A nearest-neighbor Ca$_\text{Hf}$–Nb$_\text{Hf}$ pair in monoclinic HfO$_2$ (charge -1, atom: Nb with 7 O at 1.87 to 2.28 Å, part of the defect) was studied in HSE06 ΔSCF on r²SCAN geometries (remark: such values missed their lab check, which had only other elements), where its Nb 3d binding energy minus that of niobium substituting for hafnium in charge state +1 equals -0.63 eV. The ligand transfer F* + AlCl2(CH3) → Cl* + AlFCl(CH3), which hands Cl to a top Si atom (originally bonded to 3 O and 1 F) on non-crystalline SiO$_2$ with 4.1 F atoms per square nanometre (1.45 nm² surface cell) was studied in ωB97M-V//r²SCAN+rVV10 with a CCSD(T) cluster correction (remark: not checked against measurements; one patch of a glass that a learned potential made; the surface is metastable, as it has a lower form), where its ΔE$_{ads}$ before reaction (negative if bound) equals -0.82 eV, its overall reaction energy, separated reactants to separated products equals 0.34 eV, its E(adsorbed products) − E(separated reactants) equals -0.72 eV and its desorption energy (E$_{des}$) of the gas-phase product equals 1.05 eV.